According to r2SCAN ΔSCF on r2SCAN+rVV10 geometries, a C atom (in C9H21O3Ti; bonded to H, O and 2 C; one of 3 alike) of the adsorbed product of the step O-SiMe3* + Ti(OiPr)4 → O-Ti(OiPr)3* + SiMe3(OiPr) (earlier: SiMe3(NMe2) binds at O-H and loses NMe2 as HNMe2) on α-cristobalite SiO2 (101) with silanol number α_OH = 4.9 nm⁻² (single silanols) (areal coverage of 0.61 per square nanometer) (remark: its lab check passed, but had no case like this; the product may have lower forms) has a BE(C 1s) relative to E_vac of the surface prior to adsorption (single-line experimental calibration) of 292.15 eV.

At the HSE06 ΔSCF on r2SCAN+rVV10 geometries level, a C atom (bonded to 3 H and Al; C-Al 2.03 Å) of intact adsorbed Al2Me6 on hydroxylated (0001) surface of α-Al2O3 with a bridging OH density of 15.3 nm⁻² (areal coverage of 0.73 per square nanometer) (remark: its lab check passed, but had no case like this; partly dissociated, with a bond stretched by over 18%) shows a BE(C 1s) relative to E_vac of the surface prior to adsorption (single-line experimental calibration) of 287.99 eV.

At the r2SCAN ΔSCF on r2SCAN+rVV10 geometries level, a C atom (in C4H10O3P; bonded to 2 H and 2 C; one of 2 alike) of reacted BuPO3H2 (split into C4H10O3P (on Hf) and H (on O)) on amorphous HfO2 with 6.7 OH groups/nm² (areal coverage of 0.42 per square nanometer) (remark: its lab check passed, but had no case like this; one small patch, and a learned potential made the glass; other products may be lower) shows a BE(C 1s) relative to E_vac of the surface prior to adsorption (single-line experimental calibration) of 289.80 eV.

According to r2SCAN ΔSCF on r2SCAN+rVV10 geometries, a C atom (in C12H29N3Ta; bonded to 3 H and C; C-C 1.52 Å; one of 6 alike) of reacted Ta(NtBu)(NEt2)3 (split into C12H29N3Ta (on O and Zr) and C4H10N (on Zr)) on bare monoclinic ZrO2(-111) (coverage 0.56 per nm²) (remark: its lab check passed, but had no case like this; other products may be lower) has a BE(C 1s) relative to E_vac of the surface prior to adsorption (single-line experimental calibration) of 290.39 eV.